[LDA] tetragonal titanium vanadium oxide TiVO4 in No. 119: net magnetization = 0.1 μ_B/atom
[LDA] MoIr7 in Fm-3m: near-Fermi-level density of states (DOS, window half-width ≈ 0.4 eV) = 0.802 states/eV per atom
[HSE12s] tetragonal intermetallic Zr8CuNiGa2 in No. 89: V/N = 20 A^3/atom
[SCAN] triclinic strontium bismuth vanadium oxide SrBiVO5 in No. 2, neutral vacancy on the vanadium sublattice (v_V), 32-atom supercell: M_tot per cell = 1 μ_B, largest on-site spin moment = 0.374 μ_B
[HISS] (100) tetragonal intermetallic Fe4Pt4Ni surface in No. 139, slab thickness = 16.1 Å: net magnetization = 1.7 μ_B/atom
[WC] (110) cubic tin platinum germanide SnPtGe surface in No. 216, slab thickness = 8.8 Å (remark: doubtful): work function Φ = 4.6 eV
[r²SCAN] Ni7PtCu in Fmm2: near-Fermi-level density of states (DOS, window half-width ≈ 0.4 eV) = 1.153 states/eV per atom, spin polarization near the Fermi level = -73.32 %, largest on-site spin moment = 0.765 μ_B, energy relative to the composition-weighted average of Ni8Cu and Pt8Cu in their I4/mmm forms = -28.43 meV/atom
[mTASK] Sr2PdAg in Fm-3m, (110) surface, 10.6 Å film: work function Φ = 1.4 eV
[SevenNet-l3i5+D3(BJ) (machine-learned potential)] rhombohedral Y2CS in No. 166, nitrogen dopant on a carbon site (NC), 1 of 7 replaced: energy of substitution = -2.8 eV
[GGA-PBEsol] monoclinic intermetallic Cs8Ag3AuBi4 in No. 12: m_e* = 0.20 m0
[HSEsol] Ba2Nb5O9 in P4/mmm, Lu substituting for Ba, 1 in 4: near-Fermi-level density of states (DOS, window half-width ≈ 0.4 eV) = 0.164 states/eV per atom
[GGA-PBEsol] monoclinic intermetallic FeCo4Ir7 in No. 10: energy relative to the composition-weighted average of Fe5Ir7 and Co5Ir7 in their Cmmm forms = -4.808 meV/atom, Poisson's ratio (Voigt–Reuss–Hill average) = 0.249, polycrystalline longitudinal sound velocity = 5.476 km/s, shear sound speed (polycrystalline) = 3.164 km/s, Θ_D (elastic) = 449.6 K